* tetragonal Zr$_3$Pd$_2$Zn (space group P4mm), neutral vacancy on the Pd sublattice (V$_\text{Pd}$) (14-fold site), 24-site supercell: DFT-r2SCAN density of states within about 0.4 eV of the Fermi level 0.774 states/eV per atom
* rhombohedral CaIrGaAl (space group R3m): DFT-r2SCAN lattice constant a 4.282 Å, lattice constant c 15.77 Å, density 6.546 g/cm³, mean distance to the nearest neighbour 2.635 Å, shortest distance between two atoms 2.479 Å
* tetragonal barium zirconate (space group I4/mcm), H on the O site (H$_\text{O}$) (6-fold site), 1 in every 24 substituted: SevenNet-l3i5 (machine-learned potential) substitution energy 4.4 eV
* Rh7Pt2 (space group P-31m), (10-10) surface, 8.1 Å film: DFT-PBEsol density of states within about 0.2 eV of the Fermi level 1.789 states/eV per atom
* (11-20) rhombohedral YRhAl$_4$Ge$_2$ surface (space group R-3m), 10.2-Å-thick slab: DFT-HSE06 work function 4.1 eV
* tetragonal VRu$_2$Ni (space group P4/mmm): r²SCAN+rVV10 volume 12 Å³ per atom
* triclinic AgAu$_3$Hg$_4$S$_4$ (space group P-1): DFT-HSE06 theoretical band gap 1.2 eV
* Mg2Cd4HgSe7 (space group R3m), As substituting for Se (site 3 of 7), 1 in 28: r²SCAN+D4 (remark: doubtful: the moment doesn't fit the electron count, so bands are partly filled on this k-mesh) net spin moment of the cell 0.556 μB, largest spin moment on one atom 0.134 μB
* gallium arsenide, Mo on the Ga site (Mo$_\text{Ga}$), 1 in every 16 substituted: DFT-PBEsol net spin moment of the cell 1 μB, largest spin moment on one atom 0.696 μB
* monoclinic zirconium molybdate (space group C2/c), Ta on the Mo site (Ta$_\text{Mo}$), 1 in every 8 substituted: DFT-HSE06 theoretical gap between filled and empty levels 2.834 eV, net spin moment of the cell 1 μB, largest spin moment on one atom 0.736 μB
* monoclinic LiBa$_2$ReN$_4$ (space group P2$_1$/m), W on the Re site (W$_\text{Re}$), W doping level: 12.5%: DFT-PBEsol net spin moment of the cell 1 μB, largest spin moment on one atom 0.320 μB
* (10-10) hexagonal Ta$_2$Fe$_3$Co surface (space group P6$_3$/mmc), 8.1-Å-thick slab: PBEsol+DMFT theoretical band gap 0.0 eV